According to GGA-PBEsol, the tetragonal Al4Mn(110) surface in No. 87 (slab thickness = 4.4 Å) has a work function of 4.1 eV.